DFT results

At the scalar-relativistic ωB97M-V level, an isolated B⁰–Ba⁰ atom pair (lowest electronic state found, relative to the separate atoms) (remark: not checked against measurements) shows an interaction energy ΔE_int at 1 Å of 63.58 eV, an interaction energy ΔE_int at 1.1 Å of 41.96 eV, an interaction energy ΔE_int at 1.2 Å of 27.44 eV, an interaction energy ΔE_int at 1.3 Å of 17.91 eV, an interaction energy ΔE_int at 1.4 Å of 11.72 eV and an interaction energy ΔE_int at 1.5 Å of 7.685 eV. At the scalar-relativistic CCSD(T) level, an isolated pair of neutral He and Ag atoms (lowest electronic state found, relative to the separate atoms) (remark: not checked against measurements) shows an interaction energy ΔE_int at 1.3 Å of 4.758 eV, an interaction energy ΔE_int at 1.4 Å of 3.197 eV, an interaction energy ΔE_int at 1.5 Å of 2.208 eV, an interaction energy ΔE_int at 1.6 Å of 1.570 eV, an interaction energy ΔE_int at 1.8 Å of 0.857 eV and an interaction energy ΔE_int at 2 Å of 0.501 eV. According to scalar-relativistic Hartree-Fock, an isolated Se⁰–Xe⁰ atom pair (lowest electronic state found, relative to the separate atoms) (remark: not checked against measurements) has an interaction energy ΔE_int at 3.5 Å of 0.155 eV. At the scalar-relativistic MP2 level, an isolated Cl⁰–Cd⁰ atom pair (lowest electronic state found, relative to the separate atoms) (remark: not checked against measurements) shows an interaction energy ΔE_int at 1.4 Å of 21.67 eV, an interaction energy ΔE_int at 1.5 Å of 13.49 eV, an interaction energy ΔE_int at 1.6 Å of 7.914 eV, an interaction energy ΔE_int at 1.8 Å of 1.689 eV, an interaction energy ΔE_int at 2 Å of -0.885 eV and an interaction energy ΔE_int at 2.2 Å of -1.733 eV. At the scalar-relativistic Hartree-Fock level, an isolated pair of neutral B and In atoms (lowest electronic state found, relative to the separate atoms) (remark: not checked against measurements) shows an interaction energy ΔE_int at 0.9 Å of 70.86 eV, an interaction energy ΔE_int at 1 Å of 46.50 eV, an interaction energy ΔE_int at 1.1 Å of 31.33 eV, an interaction energy ΔE_int at 1.2 Å of 21.39 eV, an interaction energy ΔE_int at 1.3 Å of 14.61 eV and an interaction energy ΔE_int at 1.4 Å of 9.716 eV. According to scalar-relativistic LDA, an isolated He⁰–Hf⁰ atom pair (lowest electronic state found, relative to the separate atoms) (remark: not checked against measurements; lacks spin-orbit coupling, which matters here) has an interaction energy ΔE_int at 3.25 Å of 0.006 eV. According to scalar-relativistic LDA, a single gas-phase pair of neutral Cl atoms (lowest electronic state found, relative to the separate atoms) (remark: not checked against measurements) has an interaction energy ΔE_int at 1.6 Å of -0.712 eV, an interaction energy ΔE_int at 1.8 Å of -3.147 eV and an interaction energy ΔE_int at 2 Å of -3.598 eV. According to scalar-relativistic r2SCAN, an isolated As⁰–Ta⁰ atom pair (lowest electronic state found, relative to the separate atoms) (remark: not checked against measurements; lacks spin-orbit coupling, which matters here) has an interaction energy ΔE_int at 1 Å of 184.3 eV, an interaction energy ΔE_int at 1.1 Å of 116.6 eV, an interaction energy ΔE_int at 1.2 Å of 74.24 eV, an interaction energy ΔE_int at 1.3 Å of 47.25 eV, an interaction energy ΔE_int at 1.4 Å of 29.61 eV and an interaction energy ΔE_int at 1.5 Å of 18.14 eV.